First-principles data

CZr (#225), tungsten diffusion via vacancies, Zr-site species + V_Zr pair, chemical-potential range cut off by elemental precipitation or spontaneous vacancies, stability against other compounds not imposed by r²SCAN (remark: this method missed its lab check; a lower path may be missing; diffusion in real samples may be far faster) -> Zr-rich activation energy for diffusion via equilibrium vacancies 12.54 eV, C-rich activation energy for diffusion via equilibrium vacancies 11.39 eV
Zr (P63/mmc), Mn migration by the vacancy mechanism, on Zr's site, paired with a vacancy of Zr by PBEsol on r2SCAN geometries (remark: the same calculation in r2SCAN missed its lab check on differences between solutes) -> activation energy for diffusion including vacancy formation, thermal equilibrium vacancies 3.09 eV, activation energy for diffusion with a frozen-in vacancy concentration 0.91 eV
Al3Ni2 (#164), copper diffusion via vacancies, Ni-site species + V_Ni pair, chemical-potential range cut off by elemental precipitation or spontaneous vacancies, stability against other compounds not imposed by r²SCAN (remark: this method missed its lab check; diffusion in real samples may be far faster) -> Ni-rich activation energy for diffusion via equilibrium vacancies 4.92 eV, Al-rich activation energy for diffusion via equilibrium vacancies 3.32 eV
HfN (#225), tin diffusion via vacancies, Hf-site species + V_Hf pair, chemical-potential range cut off by elemental precipitation or spontaneous vacancies, stability against other compounds not imposed by RPBE on r2SCAN geometries (remark: the same calculation in r2SCAN missed its lab check; diffusion in real samples may be far faster) -> Hf-rich activation energy for diffusion via equilibrium vacancies 4.09 eV, N-rich activation energy for diffusion via equilibrium vacancies 3.33 eV
TiSi (Pnma), Ir migration by the vacancy mechanism, on Si's site, paired with a vacancy of Si, axes b < c < a, rich limits set by the pure elements or spontaneous vacancies, ignoring other compounds by RPBE on r2SCAN geometries (remark: the same calculation in r2SCAN missed its lab check; an upper bound; diffusion in real samples may be far faster) -> Ti-rich activation energy for diffusion via equilibrium vacancies 3.45 eV, Si-rich activation energy for diffusion via equilibrium vacancies 4.93 eV
W (#223), calcium diffusion via vacancies, occupying the W lattice site, associated with a missing W atom by PBEsol on r2SCAN geometries (remark: the same calculation in r2SCAN missed its lab check on differences between solutes) -> activation energy for diffusion including vacancy formation, thermal equilibrium vacancies 5.78 eV, activation energy for diffusion with a frozen-in vacancy concentration 2.03 eV
AlSc (#221), copper diffusion via vacancies, Al-site species + V_Al pair, chemical-potential range cut off by elemental precipitation or spontaneous vacancies, stability against other compounds not imposed by r²SCAN (remark: this method missed its lab check; the whole cell distorts, so it may depend on the cell's size; diffusion in real samples may be far faster) -> Sc-rich activation energy for diffusion via equilibrium vacancies 3.15 eV, Al-rich activation energy for diffusion via equilibrium vacancies 4.14 eV
MoSi2 (#139), gallium diffusion via vacancies, Si-site species + V_Si pair, chemical-potential range cut off by elemental precipitation or spontaneous vacancies, stability against other compounds not imposed by PBEsol on r2SCAN geometries (remark: the same calculation in r2SCAN missed its lab check; may not be converged with the cell's size; diffusion in real samples may be far faster) -> Mo-rich activation energy for diffusion via equilibrium vacancies 2.44 eV, Si-rich activation energy for diffusion via equilibrium vacancies 3.34 eV